Relaxed structures from a DFT study of these cases:
- N on Si's site with added H near the interface of nitrided SiO2 on Si(001)
- N on Si's site near the interface of nitrided SiO2 on Si(001)

They can include metastable forms and reference structures, such as a clean host or a free molecule. Learned potentials proposed many of the starting structures, and made any amorphous part.

A periodic cell (H6N10O79Si168), relaxed in r2SCAN:
263
Lattice="12.1738 0 0 0 12.1738 0 0.1774 0.0424 29.7856" pbc="T T T"
O 0.775 5.732 0.145
O 4.872 9.797 0.191
O 7.222 2.546 0.317
Si 10.699 11.688 0.34
Si 1.617 0.252 0.377
Si 8.77 3.008 0.561
Si 4.063 5.326 0.582
Si 10.79 7.833 0.606
Si 6.368 10.331 0.623
Si 5.79 1.875 0.693
O 1.305 3.369 0.658
Si 8.511 6.95 0.739
Si 3.421 9.229 0.739
Si 0.094 6.286 1.573
Si 9.802 1.222 1.747
Si 1.424 2.167 1.766
Si 10.953 9.837 1.813
Si 8.624 4.913 1.895
Si 3.766 7.234 1.895
Si 7.373 8.608 1.902
Si 4.882 3.617 1.954
Si 2.427 10.898 1.975
Si 6.113 12.173 2.027
Si 11.654 1.794 3.119
Si 10.572 5.373 3.095
Si 8.044 0.578 3.24
Si 6.783 4.268 3.247
Si 1.849 6.675 3.15
Si 5.587 7.869 3.233
Si 3.088 2.92 3.279
Si 9.181 9.249 3.261
Si 0.603 10.26 3.254
Si 4.244 11.604 3.32
Si 9.857 7.261 4.424
Si 2.421 4.802 4.549
Si 7.434 2.418 4.601
Si 11.067 3.592 4.551
Si 6.168 6.069 4.613
Si 1.266 8.449 4.574
Si 4.934 9.71 4.553
Si 0.047 12.155 4.552
Si 3.701 1.205 4.723
Si 8.601 10.998 4.689
Si 4.288 5.445 5.888
Si 8.043 6.691 5.884
Si 11.61 7.818 5.873
Si 3.127 9.061 5.885
Si 1.837 0.566 5.995
Si 5.587 1.827 5.967
Si 9.281 3.006 5.988
Si 0.645 4.157 5.996
Si 6.731 10.353 5.953
Si 10.457 11.57 6.003
Si 11.028 9.637 7.218
Si 2.524 10.867 7.232
Si 4.927 3.66 7.287
Si 8.614 4.878 7.284
Si 0.054 6.04 7.282
Si 3.718 7.26 7.274
Si 7.399 8.52 7.273
Si 6.135 12.172 7.328
Si 9.909 1.189 7.444
Si 1.219 2.335 7.441
Si 0.745 10.076 8.499
Si 7.974 0.63 8.648
Si 3.101 3.038 8.649
Si 6.749 4.309 8.633
Si 1.902 6.62 8.63
Si 5.55 7.912 8.619
Si 9.218 9.165 8.64
Si 4.277 11.558 8.644
Si 10.407 5.522 8.66
Si 11.663 1.742 9.03
H 0.34 11.22 9.329
Si 3.515 1.176 9.985
Si 7.306 2.459 9.977
Si 2.506 4.856 10.034
Si 6.153 6.13 10.025
Si 9.803 7.355 10.027
Si 1.325 8.41 10.007
Si 4.961 9.755 9.985
Si 8.748 11.052 9.993
Si 10.992 3.742 10.057
N 12.037 0.647 10.445
Si 10.671 11.894 11.239
Si 1.496 0.71 11.263
Si 5.412 1.845 11.281
Si 9.124 3.151 11.347
Si 6.827 10.411 11.306
Si 0.651 4.355 11.407
Si 4.313 5.568 11.399
Si 7.971 6.766 11.396
Si 11.627 7.993 11.383
Si 3.098 9.17 11.364
Si 6.061 0.039 12.607
Si 11.072 9.942 12.633
Si 2.293 11.022 12.626
Si 9.805 1.35 12.653
Si 1.266 2.518 12.739
Si 4.96 3.698 12.668
Si 7.351 8.612 12.727
Si 8.561 4.934 12.76
Si 12.208 6.172 12.768
Si 3.705 7.407 12.813
Si 7.92 0.709 13.845
Si 4.187 11.615 13.942
Si 3.17 3.099 14.015
Si 9.205 9.3 13.996
Si 11.611 1.901 14.074
Si 6.742 4.292 14.105
Si 10.403 5.484 14.127
Si 1.828 6.791 14.146
Si 5.563 8.032 14.172
Si 0.605 10.404 14.186
Si 9.796 7.4 15.318
Si 8.524 11.184 15.28
Si 3.733 1.257 15.351
Si 7.392 2.41 15.357
Si 2.515 4.893 15.361
Si 12.168 0.106 15.521
Si 11.02 3.649 15.523
Si 6.15 6.1 15.479
Si 4.905 9.943 15.489
Si 1.17 8.576 15.594
Si 5.735 1.31 16.596
Si 10.099 0.052 16.687
Si 1.849 0.963 16.729
Si 9.346 2.465 16.677
Si 0.876 3.924 16.709
Si 4.162 5.875 16.722
Si 7.934 7.04 16.673
Si 6.602 11.254 16.653
Si 3.172 8.945 16.794
Si 11.371 8.115 16.876
O 3.701 7.415 17.022
O 7.215 8.531 16.989
H 10.79 9.484 16.957
O 1.388 2.456 17.268
O 2.311 0.03 18.002
H 5.535 1.854 17.966
O 0.741 4.943 17.972
O 8.99 3.256 18.113
O 4.212 5.216 18.218
N 9.941 11.379 18.232
N 7.16 10.837 18.326
N 3.003 9.544 18.438
O 0.403 10.52 18.384
Si 7.022 9.132 18.499
Si 1.943 10.847 18.817
Si 8.411 6.714 18.981
O 5.556 8.755 19.027
Si 8.447 11.695 19.08
Si 11.181 7.493 19.233
Si 11.179 10.611 19.198
O 8.169 1.122 19.283
O 8.124 8.306 19.379
Si 8.356 2.724 19.511
O 7.144 5.856 19.491
Si 0.836 5.261 19.552
Si 4.057 8.782 19.602
Si 3.796 5.639 19.735
N 9.939 6.229 19.663
O 0.415 6.827 19.739
O 6.883 3.316 19.892
O 3.68 7.242 19.941
N 10.947 9.046 20.04
O 2.335 5.017 20.099
O 11.872 4.368 20.283
O 1.957 11.08 20.416
O 11.31 11.727 20.389
Si 6.542 4.776 20.525
O 8.73 11.167 20.594
Si 10.353 4.82 20.697
O 4.948 4.988 20.674
N 9.377 3.32 20.796
O 4.037 9.662 20.969
Si 10.054 11.688 21.415
Si 2.901 10.606 21.642
Si 10.712 9.03 21.778
O 7.349 5.049 21.909
O 9.789 0.909 22.087
O 10.49 5.353 22.246
O 9.406 8.195 22.236
Si 9.291 2.417 22.308
O 3.463 11.959 22.319
O 10.451 10.509 22.421
O 12.016 8.485 22.574
O 2.142 9.722 22.749
O 7.83 2.255 23.038
O 5.845 0.505 23.097
O 10.376 3.015 23.33
Si 7.058 5.643 23.384
Si 10.998 4.489 23.527
O 5.465 5.485 23.481
Si 4.306 0.319 23.575
O 0.433 4.428 23.602
O 7.426 7.211 23.568
Si 0.931 9.104 23.603
Si 8.737 8.166 23.724
Si 6.988 1.231 23.994
O 2.91 5.218 24.008
O 3.856 1.772 24.171
O 8.38 9.647 24.306
O 7.823 4.762 24.511
O 7.934 0.08 24.572
Si 4.383 5.412 24.647
H 9.672 7.535 24.65
O 1.415 7.897 24.564
O 0.36 10.258 24.57
Si 1.58 4.626 24.715
O 4.158 11.391 24.755
O 10.394 5.028 24.923
O 10.287 11.431 25.105
Si 8.729 10.989 25.161
O 6.19 1.953 25.251
Si 4.632 2.451 25.455
O 4.663 4.073 25.519
O 4.531 6.782 25.494
O 1.877 3.281 25.557
Si 8.99 4.622 25.634
Si 11.662 10.897 25.754
O 1.106 5.646 25.853
Si 0.894 7.218 25.941
O 5.364 9.379 25.901
O 9.064 3.124 26.248
O 11.497 7.428 26.218
Si 4.364 10.644 26.157
Si 5.267 7.85 26.468
O 0.36 12.033 26.497
O 2.985 9.999 26.734
O 8.349 10.746 26.713
O 8.711 5.633 26.841
O 6.741 7.346 26.82
N 3.773 2.026 26.91
O 11.266 9.861 26.924
Si 2.289 2.914 27.083
O 1.691 7.781 27.213
O 9.219 8.176 27.267
Si 10.818 8.378 27.33
O 4.866 11.736 27.262
O 10.798 1.464 27.482
Si 8.153 6.986 27.495
Si 9.395 2.245 27.581
O 1.152 2.003 27.744
Si 2.866 8.722 27.738
Si 12.245 0.823 27.771
N 8.23 1.03 27.846
H 7.265 1.329 27.775
O 4.29 7.932 27.762
Si 4.208 0.827 28.061
O 2.347 4.222 28.062
Si 8.434 11.531 28.128
O 9.533 3.286 28.835
O 11.356 8.047 28.805
O 9.855 11.307 28.904
O 2.941 0.38 28.972
O 5.332 1.462 29.038
O 7.287 10.84 29.038
O 7.956 6.748 29.068
H 5.152 5.566 29.209
O 2.563 9.146 29.254
N 0.212 0.079 29.352
Si 2.115 4.657 29.624

A periodic cell (H6N10O79Si168), relaxed in r2SCAN:
263
Lattice="12.1738 0 0 0 12.1738 0 0.1774 0.0424 29.7856" pbc="T T T"
O 0.774 5.774 0.161
O 4.878 9.851 0.178
O 7.237 2.608 0.325
Si 10.713 11.727 0.343
Si 1.628 0.294 0.378
Si 8.788 3.06 0.575
Si 4.059 5.384 0.584
Si 10.784 7.884 0.61
Si 6.378 10.369 0.617
Si 5.804 1.922 0.677
O 1.309 3.41 0.655
Si 8.505 6.996 0.746
Si 3.431 9.281 0.731
Si 0.096 6.35 1.583
Si 9.815 1.267 1.749
Si 1.434 2.212 1.764
Si 10.961 9.881 1.822
Si 4.891 3.666 1.933
Si 8.64 4.976 1.92
Si 3.773 7.3 1.897
Si 7.365 8.65 1.917
Si 6.129 0.043 2.009
Si 2.436 10.94 1.976
Si 11.665 1.853 3.119
Si 10.582 5.466 3.137
Si 1.854 6.774 3.149
Si 8.05 0.623 3.232
Si 6.779 4.319 3.241
Si 3.103 2.977 3.265
Si 5.574 7.93 3.263
Si 9.184 9.292 3.261
Si 0.613 10.313 3.261
Si 4.263 11.649 3.303
Si 0.06 0.038 4.548
Si 11.077 3.656 4.549
Si 2.459 4.897 4.495
Si 9.888 7.368 4.504
Si 7.437 2.465 4.586
Si 6.174 6.118 4.618
Si 1.26 8.523 4.617
Si 4.91 9.776 4.59
Si 3.737 1.253 4.694
Si 8.593 11.033 4.672
Si 0.68 4.323 5.917
Si 4.291 5.508 5.895
Si 8.051 6.723 5.894
Si 1.874 0.637 5.958
Si 5.606 1.862 5.968
Si 9.281 3.047 5.973
Si 11.631 7.989 6.006
Si 3.092 9.152 5.952
Si 6.743 10.38 5.953
Si 10.446 11.615 5.969
Si 6.179 0.024 7.321
Si 1.298 2.515 7.274
Si 4.951 3.709 7.276
Si 8.629 4.899 7.282
Si 0.056 6.126 7.305
Si 3.697 7.321 7.294
Si 7.391 8.532 7.27
Si 2.459 10.966 7.323
Si 9.896 1.204 7.393
Si 11.037 9.852 7.401
Si 3.122 3.126 8.639
Si 6.776 4.311 8.634
Si 5.546 7.925 8.628
Si 4.322 11.6 8.639
Si 8.018 0.583 8.679
Si 11.797 1.727 8.745
Si 10.444 5.447 8.666
Si 1.849 6.808 8.668
Si 9.181 9.139 8.671
Si 0.618 10.628 8.841
H 1.612 0.57 8.852
N 0.811 0.326 9.461
Si 3.733 1.278 9.985
Si 7.397 2.455 9.96
Si 11.076 3.603 10.033
Si 2.496 4.962 10.023
Si 6.156 6.124 10.024
Si 9.806 7.293 10.027
Si 4.896 9.746 9.992
Si 1.207 8.645 10.073
Si 8.602 10.939 10.066
Si 1.777 0.601 11.149
Si 10.569 11.519 11.194
Si 5.564 1.86 11.309
Si 9.213 3.042 11.341
Si 6.721 10.332 11.34
Si 0.684 4.307 11.381
Si 4.325 5.552 11.402
Si 7.977 6.705 11.4
Si 11.578 7.945 11.432
Si 3.079 9.129 11.392
Si 9.85 1.14 12.548
Si 1.241 2.393 12.621
Si 2.32 10.964 12.648
Si 6.061 12.169 12.633
Si 4.973 3.675 12.669
Si 8.585 4.845 12.733
Si 7.323 8.536 12.747
Si 10.927 9.796 12.745
Si 12.2 6.097 12.755
Si 3.691 7.356 12.828
Si 7.962 0.635 13.823
Si 3.146 3.005 13.945
Si 11.606 1.779 13.999
Si 4.191 11.574 13.973
Si 6.759 4.242 14.103
Si 10.4 5.405 14.121
Si 1.809 6.722 14.141
Si 9.131 9.165 14.106
Si 5.546 7.97 14.19
Si 0.561 10.343 14.157
Si 7.403 2.342 15.329
Si 2.498 4.802 15.322
Si 8.5 11.117 15.297
Si 3.724 1.221 15.35
Si 9.765 7.27 15.374
Si 12.167 0.036 15.507
Si 11.028 3.539 15.458
Si 6.146 6.038 15.488
Si 4.904 9.888 15.507
Si 1.155 8.523 15.574
Si 5.73 1.282 16.583
Si 1.842 0.904 16.719
Si 9.35 2.398 16.655
Si 0.86 3.848 16.684
Si 4.145 5.795 16.698
Si 7.908 6.964 16.721
Si 6.585 11.225 16.669
Si 10.092 12.163 16.677
Si 3.157 8.874 16.785
Si 11.356 8.068 16.871
H 10.768 9.436 16.928
O 3.668 7.332 16.994
O 7.233 8.487 16.997
O 1.369 2.389 17.27
H 5.548 1.849 17.947
O 0.712 4.882 17.936
O 2.321 12.138 17.981
O 9.014 3.207 18.091
O 4.207 5.149 18.201
N 9.94 11.334 18.232
N 7.153 10.805 18.338
N 2.988 9.472 18.431
O 0.399 10.475 18.376
Si 7.022 9.099 18.5
Si 1.943 10.788 18.804
Si 8.391 6.69 19.018
O 5.55 8.713 19.008
Si 8.449 11.66 19.082
Si 11.178 7.465 19.228
Si 11.18 10.576 19.198
O 8.175 1.09 19.278
O 8.122 8.29 19.398
Si 8.369 2.693 19.492
Si 0.825 5.215 19.514
O 7.123 5.857 19.56
Si 4.055 8.726 19.594
Si 3.792 5.577 19.717
N 9.932 6.206 19.666
O 0.415 6.783 19.707
O 6.896 3.293 19.867
O 3.694 7.18 19.93
N 10.957 9.015 20.046
O 2.323 4.966 20.061
O 11.865 4.334 20.265
O 1.965 11.037 20.402
O 11.317 11.701 20.381
Si 6.53 4.729 20.541
O 8.736 11.144 20.599
Si 10.352 4.794 20.687
O 4.929 4.912 20.666
N 9.379 3.296 20.785
O 4.035 9.612 20.959
Si 10.062 11.669 21.411
Si 2.912 10.574 21.629
Si 10.726 9.012 21.783
O 7.321 4.977 21.94
O 9.799 0.891 22.082
O 10.488 5.334 22.233
O 9.422 8.179 22.248
Si 9.295 2.399 22.3
O 3.477 11.932 22.298
O 10.463 10.494 22.42
O 12.029 8.477 22.588
O 2.156 9.709 22.754
O 7.834 2.241 23.03
O 5.842 0.5 23.086
O 10.373 3.003 23.327
Si 7.039 5.638 23.388
Si 10.986 4.481 23.524
O 5.441 5.534 23.471
O 7.434 7.202 23.547
Si 4.303 0.311 23.56
O 0.42 4.431 23.613
Si 0.941 9.11 23.613
Si 8.742 8.156 23.729
Si 6.984 1.225 23.985
O 2.89 5.252 24.015
O 3.849 1.765 24.156
O 8.393 9.64 24.315
O 7.782 4.77 24.541
O 7.924 0.071 24.567
Si 4.368 5.434 24.644
O 1.42 7.914 24.589
O 0.373 10.278 24.565
Si 1.566 4.645 24.722
H 9.661 7.52 24.666
O 4.152 11.393 24.748
O 10.367 5.033 24.907
O 10.293 11.447 25.086
O 6.184 1.952 25.235
Si 8.738 10.993 25.155
Si 4.627 2.456 25.435
O 4.661 4.078 25.485
O 4.523 6.786 25.518
O 1.883 3.303 25.56
Si 8.972 4.64 25.641
Si 11.668 10.921 25.743
O 1.085 5.657 25.864
O 5.359 9.391 25.906
Si 0.889 7.232 25.959
O 11.492 7.446 26.232
Si 4.36 10.657 26.156
O 9.054 3.147 26.265
Si 5.263 7.864 26.479
O 0.357 12.061 26.493
O 2.979 10.013 26.733
O 8.373 10.772 26.714
O 8.717 5.661 26.846
O 6.739 7.365 26.828
N 3.779 2.05 26.903
O 11.266 9.887 26.913
Si 2.298 2.941 27.086
O 1.691 7.789 27.233
O 9.215 8.205 27.275
Si 10.814 8.41 27.332
O 4.862 11.755 27.257
O 10.806 1.499 27.488
Si 8.153 7.011 27.501
Si 9.402 2.276 27.596
O 1.163 2.028 27.746
Si 2.862 8.742 27.744
Si 12.252 0.851 27.768
H 7.275 1.351 27.785
O 4.289 7.956 27.776
N 8.241 1.056 27.865
Si 4.222 0.856 28.055
O 2.354 4.252 28.066
Si 8.453 11.556 28.129
O 9.55 3.323 28.846
O 11.354 8.095 28.81
O 9.873 11.337 28.908
O 2.963 0.422 28.983
O 5.359 1.495 29.018
O 7.307 10.854 29.032
O 7.957 6.776 29.075
H 5.144 5.636 29.209
O 2.564 9.186 29.256
N 0.225 0.112 29.352
Si 2.115 4.703 29.625

A periodic cell (H6N10O79Si168), relaxed in r2SCAN:
263
Lattice="12.1738 0 0 0 12.1738 0 0.1774 0.0424 29.7856" pbc="T T T"
O 0.725 5.798 0.146
O 4.853 9.888 0.171
O 7.207 2.625 0.331
Si 10.691 11.75 0.344
Si 1.607 0.32 0.378
Si 8.758 3.082 0.577
Si 4.01 5.421 0.566
Si 10.746 7.922 0.609
Si 6.351 10.396 0.626
Si 5.772 1.94 0.679
O 1.276 3.442 0.659
Si 8.464 7.036 0.745
Si 3.408 9.317 0.726
Si 0.058 6.388 1.568
Si 9.783 1.287 1.748
Si 1.401 2.238 1.761
Si 10.931 9.912 1.83
Si 4.829 3.692 1.904
Si 8.6 5.01 1.903
Si 3.744 7.337 1.884
Si 7.322 8.679 1.941
Si 6.094 0.064 2.024
Si 2.408 10.969 1.979
Si 11.633 1.876 3.114
Si 10.547 5.511 3.116
Si 1.826 6.82 3.128
Si 8.02 0.647 3.237
Si 6.707 4.368 3.188
Si 3.065 2.997 3.272
Si 5.515 7.969 3.287
Si 9.152 9.326 3.268
Si 0.585 10.345 3.265
Si 4.224 11.674 3.321
Si 7.34 2.521 4.515
Si 11.039 3.7 4.512
Si 2.427 4.944 4.465
Si 9.863 7.402 4.506
Si 12.198 0.065 4.555
Si 6.128 6.139 4.611
Si 1.241 8.559 4.616
Si 4.844 9.81 4.636
Si 3.681 1.268 4.721
Si 8.577 11.061 4.693
Si 9.161 3.151 5.844
Si 0.653 4.37 5.871
Si 4.253 5.515 5.896
Si 8.007 6.763 5.876
Si 1.81 0.657 5.999
Si 5.567 1.883 5.965
Si 11.618 8.033 6.002
Si 3.014 9.203 6.026
Si 6.71 10.409 5.958
Si 10.428 11.663 6.002
Si 9.742 1.358 7.224
Si 1.252 2.575 7.233
Si 6.15 0.045 7.33
Si 4.892 3.701 7.295
Si 8.574 4.948 7.26
Si 12.211 6.158 7.283
Si 3.681 7.328 7.297
Si 7.366 8.562 7.267
Si 11.065 9.883 7.436
Si 2.375 11.031 7.444
Si 11.527 2.13 8.493
Si 8.009 0.648 8.645
Si 6.739 4.314 8.626
Si 10.373 5.603 8.63
Si 5.543 7.915 8.629
Si 9.179 9.183 8.641
Si 3.061 3.05 8.653
Si 1.873 6.694 8.66
Si 4.315 11.575 8.654
Si 0.636 10.46 9.031
H 11.906 0.987 9.338
Si 3.526 1.147 9.988
Si 7.311 2.449 9.964
Si 10.963 3.812 9.978
Si 2.492 4.877 10.034
Si 6.151 6.115 10.027
Si 9.79 7.382 10.03
Si 4.967 9.739 10.002
Si 8.755 11.024 10
Si 1.304 8.469 10.086
N 0.273 11.551 10.446
Si 10.807 11.481 11.244
Si 1.632 0.292 11.265
Si 5.438 1.787 11.279
Si 9.18 3.055 11.298
Si 6.849 10.349 11.317
Si 0.654 4.228 11.359
Si 4.329 5.499 11.404
Si 7.989 6.698 11.393
Si 11.633 7.869 11.432
Si 3.155 9.071 11.418
Si 9.979 1.183 12.494
Si 1.24 2.284 12.586
Si 6.112 12.149 12.611
Si 4.977 3.62 12.661
Si 8.598 4.833 12.733
Si 7.368 8.528 12.742
Si 12.228 6.02 12.769
Si 3.74 7.297 12.845
Si 11.046 9.712 12.784
Si 2.452 10.857 12.774
Si 8.062 0.59 13.744
Si 3.144 2.952 13.922
Si 11.655 1.777 14.039
Si 4.306 11.513 14.027
Si 6.779 4.2 14.083
Si 10.42 5.37 14.132
Si 1.84 6.677 14.149
Si 9.184 9.142 14.097
Si 5.596 7.933 14.198
Si 0.647 10.284 14.225
Si 3.769 1.188 15.346
Si 7.487 2.295 15.265
Si 2.53 4.753 15.322
Si 8.557 11.1 15.277
Si 9.802 7.248 15.378
Si 11.062 3.528 15.492
Si 6.186 5.988 15.489
Si 4.975 9.833 15.548
Si 12.21 12.179 15.521
Si 1.197 8.456 15.618
Si 5.804 1.258 16.537
Si 1.89 0.875 16.727
Si 9.386 2.371 16.659
Si 0.902 3.822 16.703
Si 4.183 5.75 16.703
Si 7.94 6.93 16.722
Si 6.639 11.191 16.661
Si 10.137 12.141 16.683
Si 3.204 8.831 16.807
Si 11.387 8.032 16.892
H 10.812 9.405 16.931
O 3.721 7.291 17.007
O 7.248 8.443 17.005
O 1.415 2.36 17.279
H 5.678 1.871 17.887
O 0.753 4.853 17.958
O 2.362 12.102 17.986
O 9.013 3.181 18.084
O 4.227 5.108 18.209
N 9.977 11.311 18.234
N 7.204 10.776 18.327
N 3.022 9.438 18.447
O 0.431 10.448 18.381
Si 7.054 9.072 18.504
Si 1.975 10.756 18.81
Si 8.421 6.659 19.018
O 5.586 8.708 19.036
Si 8.486 11.637 19.082
Si 11.203 7.442 19.244
Si 11.214 10.555 19.208
O 8.207 1.065 19.28
O 8.155 8.258 19.398
Si 8.388 2.669 19.495
Si 0.853 5.193 19.535
O 7.155 5.821 19.559
Si 4.088 8.704 19.617
Si 3.819 5.55 19.725
N 9.96 6.181 19.672
O 0.441 6.762 19.722
O 6.915 3.261 19.882
O 3.735 7.154 19.938
O 2.35 4.948 20.083
N 10.984 8.996 20.057
O 11.89 4.315 20.285
O 1.985 11.009 20.405
O 11.344 11.686 20.387
Si 6.555 4.702 20.549
O 8.767 11.121 20.6
Si 10.372 4.773 20.695
O 4.955 4.884 20.673
N 9.398 3.277 20.785
O 4.053 9.588 20.982
Si 10.087 11.656 21.416
Si 2.928 10.56 21.64
Si 10.745 9 21.794
O 7.332 4.965 21.952
O 9.812 0.878 22.084
O 10.486 5.322 22.238
Si 9.306 2.386 22.305
O 9.435 8.175 22.254
O 3.482 11.931 22.292
O 10.487 10.484 22.428
O 12.045 8.465 22.602
O 2.168 9.707 22.77
O 7.842 2.235 23.03
O 5.836 0.514 23.081
O 10.377 2.994 23.337
Si 7.035 5.644 23.39
Si 10.979 4.476 23.535
O 5.435 5.547 23.466
O 7.431 7.209 23.534
Si 4.298 0.321 23.556
O 0.413 4.434 23.617
Si 0.948 9.116 23.627
Si 8.741 8.158 23.73
Si 6.978 1.231 23.985
O 2.882 5.259 24.008
O 3.84 1.773 24.153
O 8.392 9.643 24.315
O 7.906 0.071 24.571
O 7.768 4.785 24.554
Si 4.36 5.444 24.637
O 1.425 7.93 24.615
O 0.369 10.295 24.559
Si 1.562 4.653 24.721
H 9.65 7.518 24.673
O 4.145 11.404 24.744
O 10.355 5.033 24.914
O 10.28 11.458 25.082
O 6.174 1.964 25.231
Si 8.727 10.997 25.159
Si 4.616 2.466 25.432
O 4.652 4.089 25.478
O 4.502 6.798 25.512
O 1.879 3.311 25.557
Si 8.958 4.65 25.652
Si 11.658 10.935 25.736
O 1.079 5.663 25.864
O 5.348 9.402 25.9
Si 0.883 7.236 25.974
O 11.486 7.448 26.242
Si 4.344 10.664 26.15
O 9.034 3.154 26.268
Si 5.248 7.874 26.471
O 0.34 12.075 26.491
O 2.961 10.013 26.715
O 8.359 10.78 26.718
O 6.726 7.367 26.8
N 3.769 2.063 26.904
O 8.708 5.669 26.862
O 11.255 9.895 26.899
Si 2.285 2.952 27.086
O 1.682 7.785 27.253
O 9.199 8.217 27.251
Si 10.797 8.423 27.325
O 4.838 11.76 27.256
O 10.788 1.514 27.489
Si 8.135 7.028 27.492
Si 9.381 2.286 27.601
O 1.147 2.039 27.74
Si 2.851 8.754 27.742
Si 12.233 0.865 27.767
H 7.256 1.361 27.807
O 4.281 7.972 27.773
N 8.222 1.066 27.87
Si 4.205 0.865 28.055
O 2.326 4.265 28.064
Si 8.437 11.566 28.133
O 9.523 3.336 28.848
O 11.321 8.128 28.811
O 9.862 11.348 28.903
O 2.942 0.441 28.982
O 5.347 1.492 29.018
O 7.295 10.87 29.045
O 7.919 6.831 29.069
H 5.099 5.658 29.193
O 2.549 9.22 29.246
N 0.205 0.132 29.352
Si 2.073 4.732 29.617
